Simulation summary

r²SCAN gives Ba on Hf's site next to interstitial H in monoclinic HfO2 (P21/c) (net spin 1 μB at charge -2 and 0 μB at charge -3) (remark: one charge is never the lowest (negative U); such values missed their lab check) a FWHM at 0 K of the luminescence from electron capture by a centre of charge -2 of 0.64 eV.